Calculated properties

tetragonal Sc2O2Se (space group No. 139) by MACE-MPA-0 (machine-learned potential) => lowest zone-center optical phonon frequency (negative if imaginary) 21.40 1/cm